We ran r²SCAN on NaAl3O6H2 (space group R-3m) and found that its density ρ is 3.41 g/cm3, its formation energy with respect to competing phases is 32 meV atom⁻¹ and its E_coh per atom is 5.37 eV per atom.
We ran r²SCAN on ScZr5Be2B10 (space group Amm2) and found that its density ρ is 5.41 g/cm3, its formation energy with respect to competing phases is 17 meV atom⁻¹, its E_coh per atom is 6.57 eV per atom and its Fermi-level density of states is 0.19 per eV per atom.
When molybdenum trioxide (MoO3) (space group Pc) is calculated with r²SCAN, the density ρ is 4.47 g/cm3, the formation energy with respect to competing phases is 5 meV atom⁻¹ and the E_coh per atom is 5.60 eV per atom. Experimentally, MoO3 (orthorhombic, Pnma) has a density of 4.69 g/cm³. Experimentally, MoO3 (rhombic, Pnma) has a cohesive energy of 5.5367 eV per atom (0 K).
When LiBiS2 (space group Pnma) is calculated with r²SCAN, the density ρ is 4.90 g/cm3, the formation energy with respect to competing phases is 12 meV atom⁻¹ and the E_coh per atom is 3.28 eV per atom.
We ran r2SCAN+U on RhFeCu2O4 (space group P2/m) and found that its density ρ is 6.31 g/cm3 and its formation energy with respect to competing phases is 1 meV atom⁻¹.
We ran r2SCAN+rVV10 on AgKSe2 (space group P4/mbm) and found that its density ρ is 4.70 g/cm3, its formation energy with respect to competing phases is 79 meV atom⁻¹ and its E_coh per atom is 2.94 eV per atom.
When Nb2MgCu4Te8 (space group C222) is calculated with r²SCAN, the density ρ is 5.41 g/cm3, the formation energy with respect to competing phases is 62 meV atom⁻¹ and the E_coh per atom is 3.63 eV per atom.
When Li18BeCl20 (space group P-42m) is calculated with r²SCAN, the density ρ is 1.74 g/cm3, the formation energy with respect to competing phases is 8 meV atom⁻¹ and the E_coh per atom is 3.52 eV per atom.
When PaLuO4 (space group R-3m) is calculated with r²SCAN, the density ρ is 10.27 g/cm3, the formation energy with respect to competing phases is 18 meV atom⁻¹ and the E_coh per atom is 7.64 eV per atom.
We ran r2SCAN+U on Cu3CoAl2O6 (space group P63/mcm) and found that its density ρ is 5.59 g/cm3 and its formation energy with respect to competing phases is -3 meV atom⁻¹.
We ran DFT-LDA on Ga3CuSr (space group I4mm) and found that its density ρ is 6.50 g/cm3, its formation energy with respect to competing phases is -9 meV atom⁻¹ and its Fermi-level density of states is 0.34 per eV per atom.
When KBa4Be4Nb2O6(BO3)4ICl2 (space group P42nm) is calculated with r²SCAN, the density ρ is 4.14 g/cm3 and the E_coh per atom is 6.09 eV per atom.
We ran r²SCAN on Mg2Cu (space group Fddd) and found that its density ρ is 3.50 g/cm3, its formation energy with respect to competing phases is -32 meV atom⁻¹, its E_coh per atom is 2.53 eV per atom and its Fermi-level density of states is 0.28 per eV per atom.
When RuSb4 (space group P21/c) is calculated with r2SCAN+rVV10, the density ρ is 7.80 g/cm3, the formation energy with respect to competing phases is 185 meV atom⁻¹, the E_coh per atom is 3.57 eV per atom and the Fermi-level density of states is 0.54 per eV per atom.
When Ga8NiCo (space group P4/mmm) is calculated with r²SCAN, the density ρ is 6.66 g/cm3, the formation energy with respect to competing phases is 83 meV atom⁻¹, the E_coh per atom is 3.31 eV per atom and the Fermi-level density of states is 0.50 per eV per atom.
We ran r²SCAN on Cd3Au4Mg (space group Im-3m) and found that its density ρ is 12.82 g/cm3, its formation energy with respect to competing phases is 24 meV atom⁻¹ and its Fermi-level density of states is 0.25 per eV per atom.
When SrCsAsSe4 (space group Pnma) is calculated with r2SCAN+rVV10, the density ρ is 4.44 g/cm3 and the E_coh per atom is 3.50 eV per atom.
We ran r²SCAN on Ti2TaRe3 (space group P4/mmm) and found that its density ρ is 15.02 g/cm3, its formation energy with respect to competing phases is 23 meV atom⁻¹, its E_coh per atom is 7.13 eV per atom and its Fermi-level density of states is 0.48 per eV per atom.
We ran r²SCAN on PtSnO4 (space group I41md) and found that its density ρ is 9.10 g/cm3, its formation energy with respect to competing phases is 18 meV atom⁻¹ and its E_coh per atom is 4.61 eV per atom.
We ran r²SCAN on CuBaOSe (space group P4/nmm) (non-spin-polarized) and found that its density ρ is 5.61 g/cm3, its E_coh per atom is 4.21 eV per atom and its Fermi-level density of states is 1.077 per eV per atom.
We ran r2SCAN+U on CrGeMoO6 (space group P42nm) and found that its density ρ is 5.76 g/cm3 and its formation energy with respect to competing phases is 3 meV atom⁻¹.
When V6HfLi2N9 (space group P63/mcm) is calculated with r²SCAN, the density ρ is 6.53 g/cm3, the formation energy with respect to competing phases is 47 meV atom⁻¹, the E_coh per atom is 5.76 eV per atom and the Fermi-level density of states is 0.35 per eV per atom.
When kesterite Cu2ZnGeS4 (space group I-4) is calculated with r²SCAN, the density ρ is 4.41 g/cm3, the formation energy with respect to competing phases is -6 meV atom⁻¹ and the E_coh per atom is 3.69 eV per atom. Measurements on Cu2ZnGeS4 (orthorhombic wurtz-stannite, Pmn21) find a density of 4.35 g/cm³ (calculated from X-ray cell).
We ran r2SCAN+U on Ti4BiGd3O14 (space group P21) and found that its density ρ is 6.83 g/cm3 and its formation energy with respect to competing phases is 13 meV atom⁻¹.
We ran r²SCAN on SrY2Te3 (space group P63/mmc) and found that its density ρ is 5.64 g/cm3, its formation energy with respect to competing phases is 58 meV atom⁻¹, its E_coh per atom is 4.47 eV per atom and its Fermi-level density of states is 0.49 per eV per atom.
We ran r²SCAN on Sn4Ac8O3 (space group Pmm2) and found that its density ρ is 8.16 g/cm3, its formation energy with respect to competing phases is 25 meV atom⁻¹, its E_coh per atom is 5.04 eV per atom and its Fermi-level density of states is 0.31 per eV per atom.
When MgCaTe2 (space group P-3m1) is calculated with r2SCAN+rVV10, the density ρ is 4.59 g/cm3, the formation energy with respect to competing phases is 33 meV atom⁻¹ and the E_coh per atom is 3.70 eV per atom.
We ran r²SCAN on Ac2Te3S2 (space group Cmmm) and found that its density ρ is 6.99 g/cm3, its formation energy with respect to competing phases is 29 meV atom⁻¹, its E_coh per atom is 4.51 eV per atom and its Fermi-level density of states is 0.16 per eV per atom.
When Ca2Al3C4 (space group C2/m) is calculated with r²SCAN, the density ρ is 2.90 g/cm3, the formation energy with respect to competing phases is 44 meV atom⁻¹ and the E_coh per atom is 5.34 eV per atom.
We ran r2SCAN+rVV10 on In2CuLiTe4 (space group I-42m) and found that its density ρ is 5.42 g/cm3, its formation energy with respect to competing phases is 8 meV atom⁻¹ and its E_coh per atom is 3.16 eV per atom.
We ran r²SCAN on Hf2Se (space group P63/mmc) and found that its density ρ is 11.56 g/cm3, its formation energy with respect to competing phases is -43 meV atom⁻¹, its E_coh per atom is 6.02 eV per atom and its Fermi-level density of states is 0.35 per eV per atom.
We ran r²SCAN on BaBC7 (space group Amm2) and found that its density ρ is 3.27 g/cm3, its formation energy with respect to competing phases is 26 meV atom⁻¹, its E_coh per atom is 7.01 eV per atom and its Fermi-level density of states is 0.22 per eV per atom.